Simulation summary

crystal  system  method  remark  ΔE_rxn (vs. free molecule + empty glass, negative = favourable) [eV]
OSG (SiCOH) with one methyl group per three Si atoms (modeled as Si30C10O55H30)  reaction Si-O + H2O → Si-OH + H-O of one molecule with one Si-O bond, for a single site chosen for its low-energy product, bond length 1.63 Å, the Si under attack bound to 3 O and 1 C and the departing O to 2 Si at 151° to that bond  r²SCAN+rVV10  this method missed its lab check on reaction energies; the glass is a bond-switching model  -0.76